Simulation summary

NiPd5(101) surface in P4/mmm, tetragonal, film 10.6 angstroms in thickness | hybrid DFT (HSE06) | magnetic moment per atom: 0.52 Bohr magnetons per atom
TiSnPt2Se8 in C2/m, neutral Se vacancy (site 4 of 4), 24-atom cell | r2SCAN+rVV10 | N(E) within ~0.4 eV of EF: 0.229 states/eV per atom
Pd3Au2Al in Cmmm | optB88-vdW (remark: doubtful: it includes the strain energy of another functional's geometry) | formation energy per atom: -0.45 eV atom⁻¹
Nb3Ti(110) surface in Fm-3m, cubic, film 18.4 angstroms in thickness | hybrid DFT (HSE06) (remark: doubtful: it includes the strain energy of another functional's geometry) | specific surface energy: 2.12 J/m2